{"formula": "monoclinic HfO2", "sg": "P21/c", "case": "C on O's site, on the 4e site with 3 Hf + 1 O neighbours at a mean 2.19 Å", "xc": "G0W0@r2SCAN + r2SCAN relaxation energies", "remark": "an unsure finite-size correction; the host's gap may be too narrow; not converged with the cell's size; not checked against measurements", "charge-state transition level (4+/3+) referenced to the VBM [eV]": 2.50}
{"formula": "free-standing 2H-MoS2 monolayer with In at the Mo site", "xc": "HSE06 hybrid DFT", "remark": "such values missed their lab check", "charge-state transition level (+/0) referenced to the VBM [eV]": 0.16, "charge-state transition level (+/0) under the CBM [eV]": 2.06, "position of the +1/0 defect transition level relative to E_vac [eV]": -6.22, "charge-state transition level (0/-) referenced to the VBM [eV]": 1.37, "charge-state transition level (0/-) under the CBM [eV]": 0.86, "position of the 0/-1 defect transition level relative to E_vac [eV]": -5.01}
{"formula": "diamond cubic Si", "sg": "Fd-3m", "case": "Al on Si's site next to B on Si's site, in its lowest form at each charge", "xc": "DD-r2SCAN", "charge-state transition level (0/-) referenced to the VBM [eV]": 0.10, "dε(0/-1)/dP, referenced to the VBM [meV/GPa]": -5, "pressure derivative of the (0/-1) level depth below the conduction-band minimum [meV/GPa]": -12}
{"formula": "wurtzite AlN", "sg": "P6_3mc, no. 186", "case": "N monovacancy (VN), μ_tot(q = 0) = 1 μB, μ_tot(q = -1) = 0 μB", "xc": "r2SCAN meta-GGA", "remark": "the spin is unsure; this method missed its lab check", "charge-state transition level (0/-) referenced to the VBM [eV]": 4.29, "charge-state transition level (0/-) under the CBM [eV]": 0.61}
{"formula": "4H-SiC", "sg": "P6_3mc, no. 186", "case": "silicon–carbon divacancy (VSi–VC), on the hexagonal site of Si and the quasi-cubic site of C, magnetic moment 2 μB at charge 0 and 1 μB at charge -1, metastable configuration at charge -1", "xc": "HSE06 hybrid DFT", "remark": "the spin is unsure", "charge-state transition level (0/-) referenced to the VBM [eV]": 2.00, "charge-state transition level (0/-) under the CBM [eV]": 1.14}
{"formula": "O_i defect in amorphous In-Ga-Zn oxide, cation ratio In:Ga:Zn = 4:1:1", "case": "at a site where it rests at charge 0 as a peroxide ion, with O bonded to In at 2.12 Å, Ga at 2.18 Å, and O bonded to Zn at 1.97 Å, In at 2.12 Å", "xc": "HSE06 (relaxed in HSE06)", "remark": "a learned potential made the glass; not checked against measurements, and a related check on crystals missed; one site in one model; includes a lasting rearrangement of the glass; the glass itself moved as HSE06 relaxed it", "charge-state transition level (0/2-) referenced to the VBM [eV]": 1.11}
{"formula": "Ru_Pt in free-standing monolayer 1T-PtSe2", "xc": "rev-vdW-DF2", "remark": "such values missed their lab check", "charge-state transition level (+/0) referenced to the VBM [eV]": -0.11, "charge-state transition level (+/0) under the CBM [eV]": 1.41, "position of the +1/0 defect transition level relative to E_vac [eV]": -5.97, "charge-state transition level (0/-) referenced to the VBM [eV]": 0.90, "charge-state transition level (0/-) under the CBM [eV]": 0.40, "position of the 0/-1 defect transition level relative to E_vac [eV]": -4.96}
{"formula": "α-Si3N4", "sg": "P31c", "case": "Cr on Si's site, on the 6c site with 4 N neighbours at a mean 1.74 Å", "xc": "G0W0@r2SCAN + r2SCAN relaxation energies", "remark": "less sure for a partly filled d or f shell; a charge may not be stable; the carriers may be the host's own; the host's gap may be too narrow; a doubtful quasiparticle; not converged with the cell's size; not checked against measurements", "charge-state transition level (2+/+) referenced to the VBM [eV]": 0.23}